{"formula": "CoMoI5", "sg": "C2/m, #12", "xc": "r2SCAN+U+rVV10", "density [g cm⁻³]": 5.46, "formation energy with respect to competing phases [meV atom⁻¹]": 14}
{"formula": "LiLa2BiI6", "sg": "Cm, #8", "xc": "r2SCAN+D4", "enthalpy of formation [eV atom⁻¹]": -1.50}
{"formula": "FeCr2TiO6", "sg": "R3", "xc": "r²SCAN", "maximum local magnetic moment [Bohr magnetons]": 3.49, "spontaneous magnetization [T]": 0.47, "ferromagnetic stabilization energy relative to the lowest competing magnetic order [meV per magnetic atom]": -46}
{"formula": "K2PtSb2", "sg": "Cmcm, #63", "xc": "GGA-PBE", "density [g cm⁻³]": 5.08, "formation energy with respect to competing phases [meV atom⁻¹]": 28, "cohesive energy of the solid [eV atom⁻¹]": 2.97, "total density of states (TDOS) at E_F [per eV per atom]": 0.67}
{"formula": "NaAgFe2Se4", "sg": "Cm, #8", "xc": "r2SCAN+rVV10", "enthalpy of formation [eV atom⁻¹]": -0.42}
{"formula": "Li7Cr2O2F9", "sg": "C2/m", "xc": "r2SCAN+rVV10", "volume per atom [Å3/atom]": 9.5}
{"formula": "MgAu2In", "sg": "Fm-3m, #225", "xc": "r²SCAN", "modulus of rigidity (G) [GPa]": 16, "tensile modulus [GPa]": 46}
{"formula": "CsNaSn2", "sg": "Pbca", "xc": "r²SCAN", "density [g cm⁻³]": 4.08, "formation energy with respect to competing phases [meV atom⁻¹]": 8, "cohesive energy of the solid [eV atom⁻¹]": 2.42}
{"formula": "BeCr2F7", "sg": "C2/c, #15", "xc": "r2SCAN+U", "density [g cm⁻³]": 2.41, "formation energy with respect to competing phases [meV atom⁻¹]": 56}
{"formula": "ZrTi2As2", "sg": "Pnma, #62", "xc": "r²SCAN", "magnetization M [Bohr magnetons per atom]": 0.00}
{"formula": "MoReO4Cl2", "sg": "P21/m", "xc": "r2SCAN+rVV10", "maximum local magnetic moment [Bohr magnetons]": 1.12, "spontaneous magnetization [T]": 0.00, "ferromagnetic stabilization energy relative to the lowest competing magnetic order [meV per magnetic atom]": -119}
{"formula": "LiNiMnO4", "sg": "Imma", "xc": "r²SCAN", "enthalpy of formation [eV atom⁻¹]": -1.66}
{"formula": "La4Pt3Si2Te2", "sg": "Imm2, #44", "xc": "GGA-PBE", "volume per atom [Å3/atom]": 25.5}
{"formula": "CsScV2O7", "sg": "R3m", "xc": "r²SCAN", "magnetization M [Bohr magnetons per atom]": 0.00}
{"formula": "Er2CuGa6", "sg": "Fm-3m", "xc": "GGA-PBE", "volume per atom [Å3/atom]": 18.7}
{"formula": "ZrPdP", "sg": "P63/mmc", "xc": "r²SCAN", "volume per atom [Å3/atom]": 16.8}
{"formula": "Ba4Cu3SnO9", "sg": "Pm-3n", "xc": "r²SCAN", "enthalpy of formation [eV atom⁻¹]": -2.01}
{"formula": "Au(AsF6)F2", "sg": "P-1, #2", "xc": "r2SCAN+rVV10", "calculated minimum direct band gap [eV]": 2.71}
{"formula": "Cd3CoO5", "sg": "P4/nmm, #129", "xc": "r2SCAN+U", "density [g cm⁻³]": 6.43, "formation energy with respect to competing phases [meV atom⁻¹]": 117}
{"formula": "cadmium metatantalate", "sg": "Aea2, #41", "xc": "r²SCAN", "magnetization M [Bohr magnetons per atom]": 0.00}
{"formula": "BaCoS2", "sg": "P2_1/m, #11", "xc": "r2SCAN+rVV10", "density [g cm⁻³]": 4.77, "formation energy with respect to competing phases [meV atom⁻¹]": 36, "cohesive energy of the solid [eV atom⁻¹]": 4.78}
{"formula": "Cs3Au3Sb2", "sg": "R-3m, #166", "xc": "HSE", "calculated band gap E_g [eV]": 1.78}
{"formula": "Na3Sr3FeAs4", "sg": "P6_3mc, #186", "xc": "r²SCAN", "volume per atom [Å3/atom]": 27.1}
{"formula": "BaMgP2S6", "sg": "P2_1, #4", "xc": "GGA-PBE", "magnetization M [Bohr magnetons per atom]": 0.00}